## HfF4(100), reaction Hf* + 4 F* + 3 CF3COOH(g) → Hf vacancy + HfF(CF3COO)3(g) + 3 HF(g) at a top Hf atom (originally bonded to 6 F), 1.52 nm² cell
RPBE//r2SCAN+rVV10 results
remark: r2SCAN+rVV10 missed its lab check on which materials etch
overall reaction energy per atom removed: 2.04 eV

## HfF4 in the amorphous phase, reaction Hf* + 4 F* + 3 HCl(g) → Hf vacancy + HfFCl3(g) + 3 HF(g) at a top Hf atom (originally bonded to 6 F), 1.39 nm² surface cell
RPBE//r2SCAN+rVV10 results
remark: r2SCAN+rVV10 missed its lab check on which materials etch; one site of one small amorphous model
overall reaction energy per atom removed: 1.37 eV

## fluorinated (-111) surface of monoclinic HfO2 with 18.3 F atoms per nm², reaction Hf* + 4 F* + 2 NH3(g) → Hf vacancy + HfF2(NH2)2(g) + 2 HF(g) at a top Hf atom (originally bonded to already come out onto the surface, 6.3 Å from its site, and has 6 F), for a reconstructed variant of the surface, lateral cell area 1.31 nm²
RPBE//r2SCAN+rVV10 results
remark: r2SCAN+rVV10 missed its lab check on which materials etch; the surface has many rebuilt forms, and lower ones may exist; the surface is metastable, as it has a lower form
overall reaction energy per atom removed: 3.45 eV

## GaF3(01-12) with a single GaF3 unit added, reaction Ga* + 3 F* + SiCl4(g) → GaF2Cl(g) + SiFCl3(g) at the added Ga atom (originally bonded to 6 F), 2.01 nm² surface cell
ωB97M-V//r2SCAN+rVV10 results
remark: r2SCAN+rVV10 missed its lab check on which materials etch
overall reaction energy per atom removed: 1.85 eV